- Ti5GaSb2 (I4/mcm), V_Sb^{0}, 32-atom cell: DFT-LDA density of states within about 0.4 eV of the Fermi energy 1.029 states/eV per atom
- CaAuF4 (I4/mcm), neutral Au vacancy, 24-atom cell: GGA-PBEsol (remark: doubtful: the average over energy may be far from the value at the Fermi level itself, and can even change the other way) density of states within about 0.4 eV of the Fermi energy 0.313 states/eV per atom
- PtAu2 (P-3m1), neutral O interstitial, 27-atom cell: GGA-PBEsol density of states within about 0.4 eV of the Fermi energy 0.451 states/eV per atom
- RhPtSi (F-43m), neutral Si vacancy, 48-atom cell: DFT-LDA density of states within about 0.4 eV of the Fermi energy 0.423 states/eV per atom
- A15 Nb3Ir, Rh_Nb, 1 in 24: TM density of states within about 0.4 eV of the Fermi energy 0.777 states/eV per atom
- ordered W0.5Mo0.5Si (P4mm), Hf_Mo, 1 in 8: r²SCAN+rVV10 density of states within about 0.4 eV of the Fermi energy 0.318 states/eV per atom
- Sr3Ag3Zn8 (C2/m), Al_Zn (5-fold site), 1 in 16: HSE density of states within about 0.4 eV of the Fermi energy 0.389 states/eV per atom
- TaCuGe2 (P4/nmm), B_i^{0}, 32-atom cell: GGA-PBEsol density of states within about 0.4 eV of the Fermi energy 0.276 states/eV per atom
- MnFe2Al (Fm-3m), Au substituting for Al, 1 in 8: r²SCAN (remark: not the ground state) density of states within about 0.4 eV of the Fermi energy 0.924 states/eV per atom, spin polarization P close to the Fermi level -48.60 %, M_tot per cell 63.93 Bohr magnetons, maximum site-projected spin moment 2.970 Bohr magnetons
- Ir7Pt (Fm-3m), V_Ir^{0} (next to 12 Ir), 32-atom cell: DFT-LDA density of states within about 0.4 eV of the Fermi energy 1.089 states/eV per atom
- NaCl-type scandium monoselenide, Co_Sc, 1 in 16: AM05 density of states within about 0.4 eV of the Fermi energy 0.560 states/eV per atom
- MgAu7Al2 (Fmmm): GGA-PBEsol density of states within about 0.4 eV of the Fermi energy 0.294 states/eV per atom
- Mg2RuGa (P63/mmc), Co_Ru, 1 in 8: AM05 density of states within about 0.4 eV of the Fermi energy 0.565 states/eV per atom
- La2SbTe3 (P4/nmm): r²SCAN-L density of states within about 0.4 eV of the Fermi energy 0.187 states/eV per atom
- Pt3AuSb8 (R-3), Si_Sb (next to 1 Au, 2 Pt and 1 Sb), 1 in 16: HSE density of states within about 0.4 eV of the Fermi energy 0.193 states/eV per atom
- ScIr2In (P4/mmm), V_In^{0}, 32-atom cell: GGA-PBEsol density of states within about 0.4 eV of the Fermi energy 0.421 states/eV per atom
- Pt3Al (Pm-3m), Pd substituting for Al, 1 in 8: vdW-DF3-opt2 density of states within about 0.4 eV of the Fermi energy 0.762 states/eV per atom
- YbPdCu4 (F-43m), Ni_Cu, 1 in 16: AM05 density of states within about 0.4 eV of the Fermi energy 0.315 states/eV per atom
- Nb14FePt (P4/mmm): GGA-PBEsol density of states within about 0.4 eV of the Fermi energy 0.860 states/eV per atom
- RuPt4Pd3 (I4/mmm): HSEsol density of states within about 0.4 eV of the Fermi energy 1.047 states/eV per atom
- Pd9Cu2Zn (P4/mmm): HSE density of states within about 0.4 eV of the Fermi energy 0.660 states/eV per atom
- Zr4AlN2 (Cmcm): BEEF-vdW density of states within about 0.4 eV of the Fermi energy 0.423 states/eV per atom
- Fe5Pt6Ni (Cmmm), V_Fe^{0} (site 2 of 3), 36-atom cell: r²SCAN+rVV10 density of states within about 0.4 eV of the Fermi energy 0.574 states/eV per atom, spin polarization P close to the Fermi level -50.88 %, M_tot per cell 55.89 Bohr magnetons, maximum site-projected spin moment 3.473 Bohr magnetons
- Mg2Rh4SnGe (P4/mmm), O_i^{0}, 32-atom cell: AM05 density of states within about 0.4 eV of the Fermi energy 0.343 states/eV per atom